Calculated properties

formation of Pt(C2H5)(CH3)2I from Pt(CH3)2 and CH3CH2I by gas-phase oxidative addition / ωB97M-V//ωB97X-D3(BJ) (remark: this method missed its lab check on transition metals' reaction enthalpies) / reaction enthalpy at 298 K -130.7 kJ/mol / Gibbs energy of reaction at 100 °C and 1 bar -69.1 kJ/mol / Gibbs energy of reaction at 200 °C and 1 bar -51.7 kJ/mol / Gibbs energy of reaction at 300 °C and 1 bar -34.3 kJ/mol / Gibbs energy of reaction at 400 °C and 1 bar -17.0 kJ/mol
MoOF4 + SiH(CH3)3 → MoH(O)F3 + SiF(CH3)3 (gas-phase ligand exchange) / ωB97M-V//ωB97X-D3(BJ) (remark: not checked against measurements) / reaction enthalpy at 298 K -48.1 kJ/mol / Gibbs energy of reaction at 100 °C and 1 bar -54.2 kJ/mol / Gibbs energy of reaction at 200 °C and 1 bar -55.9 kJ/mol / Gibbs energy of reaction at 300 °C and 1 bar -57.7 kJ/mol / Gibbs energy of reaction at 400 °C and 1 bar -59.5 kJ/mol
the gas-phase reaction IrCp(CO)2 → Ir(CO)2 + Cp / RPBE//PBE0-D3(BJ) (remark: not checked against measurements; spin-orbit coupling is treated only roughly) / reaction enthalpy at 298 K 326.1 kJ/mol
gas-phase reaction Si(nPr)(OMe)3 + H2O → Si(nPr)(OH)(OMe)2 + MeOH / PBE0-D3(BJ) (remark: not checked against measurements) / reaction enthalpy at 298 K 0.6 kJ/mol / reaction entropy at 298 K and 1 bar 15 J/(mol K)